* diffusion of the pair of substitutional Ru and a vacancy on Al sites along the (112)[1-10] symmetric tilt grain boundary in θ-CuAl2: RPBE (remark: not checked against measurements; the defect's lowest form includes an antisite, and might come apart) segregation energy relative to the same defect in bulk CuAl2 (negative = favourable) -2.51 eV